Simulation summary

AlH2Cl* → AlH2* + Cl* on the Al-terminated Ni2Al3(10-11) surface was studied in rev-vdW-DF2, where its aluminum-chlorine distance in the activated complex (bond being broken) equals 3.18 angstrom, its transition-state imaginary-mode wavenumber with immobile slab atoms, sign dropped equals 44 1/cm, its q_Bader(ads) at the TS equals -1.34 e and its ZPE correction to the forward barrier equals -0.01 eV.
Within RPBE//rev-vdW-DF2, the reaction RhCp(CO)2* → Rh(CO)2* + (Cp)* on Rh(211) precovered with 7.9 O per nm² (1.78 nm² cell) (remark: the layer rearranges into a higher form than its reference, and a lower one may exist) is found to have a TS energy vs. gas-phase reactant of 1.14 eV.
Within HSE, magnesium replacing scandium in cubic Sc2O3 (Sc site with O coordination number 6 and average bond distance 2.12 Å, supercell moment 1 μB for charge 0, 0 μB for charge -1, metastable atomic arrangement for charge 0) (remark: the same atoms are lower as another defect; such energies were too low in their lab check) is found to have a vertical optical emission energy, conduction band to defect, charge 0 before capture of 3.67 eV and a vertical excitation energy from the VBM to the defect level, initial charge state 0 of 2.04 eV.
Within PBEsol on HSE06 geometries, a complex of aluminum replacing hafnium and lithium in an interstitial position in monoclinic HfO2 (charge +1, spin 1/2, about C1 symmetry, nucleus: Hf with 7 O at 2.05 to 2.23 Å, 2.2 Å from the atom with the most spin) (remark: the isotropic part lacks core polarization) is found to have an A_iso(¹⁷⁷Hf) of -15.3 MHz and a ¹⁷⁷Hf anisotropic hyperfine parameter b (A∥ = a + 2b) of 0.89 MHz.